DFT results

Compound & Space group & Theory & Result \\
\hline
Ag4MgO6 & R-3m & r²SCAN & gap slope with pressure -22.9 meV/GPa; calculated gap slope with log volume 1.43 eV; calculated least direct gap slope with log volume 1.41 eV; hydrostatic bulk modulus 62.4 GPa \\
SrZnCo(PO4)2 & P-1 & r2SCAN+U & electrons per atom (filled shells, O 2p) 5.1; band centre from the valence band top (filled shells, O 2p) -3.43 eV \\